Calculated properties

compound & symmetry & case & theory & remark & quadrupole coupling eQVzz/h of ¹⁷O [MHz] & net spin on the atom (in its Voronoi cell) [electrons] \\
\hline
m-HfO2 & - & Sn-on-Hf substitution, charge -1, spin 1/2, about C1 symmetry, nucleus: O with 3 Hf at 2.11 to 2.20 Å and 1 Sn at 2.37 Å, 2.37 Å from the atom with the most spin & r2SCAN on HSE06 geometries & this charge is never the stable one & -0.85 & 0.060 \\
quartz (SiO2) & P3_221 & pair made of a N-on-O substitution and an interstitial Cu atom, charge +1, spin 1/2, about C1 symmetry, nucleus: O with 2 Si at 1.61 to 1.63 Å, 2.82 Å from the atom with the most spin & r2SCAN on HSE06 geometries & - & -5.21 & 0.006 \\